Compound & System & Method & Remark & Result \\
\hline
complex of one oxygen vacancy and 2 hydrogen atoms near the a-SiO$_{2}$/a-InGaZnO$_{4}$ interface & 3.3 Å into the amorphous InGaZnO4 from interface 1 & HSE06 & one site in one model; includes a wider rearrangement of the stack; a lower structure may be missing; not checked against measurements & binding energy (positive if bound) relative to 2 free H atoms (charge +2 before and after) 4.86 eV \\
complex of one oxygen vacancy and 2 hydrogen atoms near the a-HfO$_{2}$/a-In$_{3}$GaZn$_{2}$O$_{8}$ interface & 0.0 Å into the amorphous HfO2 from interface 2 & HISS & one site in one model; includes a wider rearrangement of the stack; a lower structure may be missing; the passivant doesn't stay bonded at the defect; a nearby site is lower; a lower state of another sort isn't counted; not checked against measurements & binding energy (positive if bound) relative to 2 free H atoms (Fermi level at the VBM of amorphous In3GaZn2O8) 10.87 eV; binding energy (positive if bound) relative to 2 free H atoms (Fermi level at mid-gap of amorphous In3GaZn2O8) 7.69 eV \\
N vacancy with added 2 H near the interface of Si3N4 on Si(001) & 0.1 Å into the Si from interface 1 & r²SCAN & one site in one model; not checked against measurements & binding energy (positive if bound) relative to 2 free H atoms (charge +1 before and after) 6.35 eV; binding energy (positive if bound) relative to 2 free H atoms (charge 0 before and after) 6.23 eV; binding energy (positive if bound) relative to 2 free H atoms (charge -1 before and after) 5.81 eV; binding energy (positive if bound) relative to 2 free H atoms (Fermi level at the VBM of Si) 6.35 eV; binding energy (positive if bound) relative to 2 free H atoms (Fermi level at mid-gap of Si) 6.23 eV; binding energy (positive if bound) relative to 2 free H atoms (Fermi level at the CBM of Si) 6.02 eV \\
an O vacancy with added 2 H near the interface of amorphous Al2O3 on amorphous InGa3Zn2O8 & 2.6 Å into the amorphous InGa3Zn2O8 from interface 1 & HISS & one site in one model; includes a wider rearrangement of the stack; a lower structure may be missing; the passivant doesn't stay bonded at the defect; an unsure charge correction; its depth differs with its charge; not checked against measurements & binding energy (positive if bound) relative to 2 free H atoms (Fermi level at the VBM of amorphous InGa3Zn2O8) 12.09 eV; binding energy (positive if bound) relative to 2 free H atoms (Fermi level at mid-gap of amorphous InGa3Zn2O8) 8.28 eV \\
regular C-C bond with added 2 H near the interface of SiO2 on the polar faces of 4H-SiC (model 4) & 1.1 Å into the 4H-SiC from interface 1, the Si face, (0001), of 4H-SiC against SiO2 & HISS & one site in one model; not checked against measurements & binding energy (positive if bound) relative to 2 free H atoms (charge -1 before and after) 4.66 eV; binding energy (positive if bound) relative to 2 free H atoms (charge -2 before and after) 5.77 eV \\
complex of one oxygen vacancy and 2 hydrogen atoms near the a-Al$_{2}$O$_{3}$/a-InGaZn$_{4}$O$_{7}$ interface & 0.4 Å into the amorphous Al2O3 from interface 2 & r²SCAN & one site in one model; not checked against measurements & binding energy (positive if bound) relative to 2 free H atoms (charge +1 before and after) 4.10 eV \\
complex of one oxygen vacancy and 2 hydrogen atoms near the a-HfO$_{2}$/a-In$_{2}$O$_{3}$ interface & 6.5 Å into the amorphous In2O3 from interface 1 & r²SCAN & one site in one model; a lower structure may be missing; the passivant doesn't stay bonded at the defect; a nearby site is lower; a lower state of another sort isn't counted; includes a wider rearrangement of the stack; an unsure charge correction; not checked against measurements & binding energy (positive if bound) relative to 2 free H atoms (Fermi level at the VBM of amorphous In2O3) 10.19 eV; binding energy (positive if bound) relative to 2 free H atoms (Fermi level at mid-gap of amorphous In2O3) 9.06 eV; binding energy (positive if bound) relative to 2 free H atoms (Fermi level at the CBM of amorphous In2O3) 7.94 eV \\
V_O–2H complex near the a-Al$_{2}$O$_{3}$/bixbyite In$_{2}$O$_{3}$(001) interface & 1.9 Å into the amorphous Al2O3 from interface 1 & HSE06 & one site in one model; includes a wider rearrangement of the stack; a lower structure may be missing; the passivant doesn't stay bonded at the defect; not checked against measurements & binding energy (positive if bound) relative to 2 free H atoms (Fermi level at the VBM of bixbyite In2O3) 9.83 eV; binding energy (positive if bound) relative to 2 free H atoms (Fermi level at mid-gap of bixbyite In2O3) 7.23 eV; binding energy (positive if bound) relative to 2 free H atoms (Fermi level at the CBM of bixbyite In2O3) 4.63 eV \\
complex of one oxygen vacancy and 2 hydrogen atoms near the a-HfO$_{2}$/a-InGaZn$_{4}$O$_{7}$ interface & 2.7 Å into the amorphous InGaZn4O7 from interface 1 & HSE06 & one site in one model; includes a wider rearrangement of the stack; a lower structure may be missing; the passivant doesn't stay bonded at the defect; not checked against measurements & binding energy (positive if bound) relative to 2 free H atoms (Fermi level at the VBM of amorphous InGaZn4O7) 10.67 eV; binding energy (positive if bound) relative to 2 free H atoms (Fermi level at mid-gap of amorphous InGaZn4O7) 8.20 eV; binding energy (positive if bound) relative to 2 free H atoms (Fermi level at the CBM of amorphous InGaZn4O7) 5.73 eV \\
complex of one oxygen vacancy and 2 hydrogen atoms near the a-HfO$_{2}$/a-InGa$_{3}$Zn$_{2}$O$_{8}$ interface & 1.4 Å into the amorphous InGa3Zn2O8 from interface 1 & r²SCAN & one site in one model; includes a wider rearrangement of the stack; a lower structure may be missing; the passivant doesn't stay bonded at the defect; not checked against measurements & binding energy (positive if bound) relative to 2 free H atoms (charge +2 before and after) 5.97 eV; binding energy (positive if bound) relative to 2 free H atoms (Fermi level at the VBM of amorphous InGa3Zn2O8) 10.52 eV; binding energy (positive if bound) relative to 2 free H atoms (Fermi level at mid-gap of amorphous InGa3Zn2O8) 8.81 eV; binding energy (positive if bound) relative to 2 free H atoms (Fermi level at the CBM of amorphous InGa3Zn2O8) 7.10 eV \\
an In vacancy with added 2 H near the interface of amorphous Al2O3 on amorphous In3GaZn2O8 & 2.3 Å into the amorphous In3GaZn2O8 from interface 1 & HSE06 & one site in one model; the defect moves or rebonds away from this site; not checked against measurements & binding energy (positive if bound) relative to 2 free H atoms (charge +1 before and after) 9.41 eV; binding energy (positive if bound) relative to 2 free H atoms (Fermi level at mid-gap of amorphous In3GaZn2O8) 9.41 eV \\
complex of one oxygen vacancy and 2 hydrogen atoms near the a-HfO$_{2}$/a-InGaZnO$_{4}$ interface & 0.8 Å into the amorphous InGaZnO4 from interface 1 & r²SCAN & one site in one model; a nearby site is lower; a lower state of another sort isn't counted; includes a wider rearrangement of the stack; a lower structure may be missing; the passivant doesn't stay bonded at the defect; not checked against measurements & binding energy (positive if bound) relative to 2 free H atoms (Fermi level at the VBM of amorphous InGaZnO4) 9.30 eV; binding energy (positive if bound) relative to 2 free H atoms (Fermi level at mid-gap of amorphous InGaZnO4) 7.79 eV; binding energy (positive if bound) relative to 2 free H atoms (Fermi level at the CBM of amorphous InGaZnO4) 6.28 eV \\
complex of one oxygen vacancy and 2 hydrogen atoms near the a-Al$_{2}$O$_{3}$/a-InGaZnO$_{4}$ interface & 6.6 Å into the amorphous InGaZnO4 from interface 2 & HISS & one site in one model; a lower structure may be missing; includes a wider rearrangement of the stack; not checked against measurements & binding energy (positive if bound) relative to 2 free H atoms (charge +2 before and after) 5.89 eV \\
an O vacancy with added 2 H near the interface of amorphous HfO2 on amorphous SiO2 & 0.3 Å into the amorphous HfO2 from interface 1 & HSE06 & one site in one model; a lower structure may be missing; the passivant doesn't stay bonded at the defect; a nearby site is lower; a lower state of another sort isn't counted; an unsure charge correction; not checked against measurements & binding energy (positive if bound) relative to 2 free H atoms (Fermi level at the VBM of amorphous HfO2) 9.17 eV \\